Simulation summary

We ran LDA on the (11-20) surface of KInS2 in R-3m (7.8 Å film) and found that its calculated energy gap is 2.2 eV.

When W substituting for Mo in MoAl2 in P4/mmm (1 in 12) is calculated with GGA-PBE, the a is 4.571 angstrom, the c-axis lattice parameter is 2.756 angstrom, the ⟨dNN⟩ (dopant site, 10-fold coordination) is 2.688 angstrom and the per-atom volume change ΔV/V0 is 0.099 %.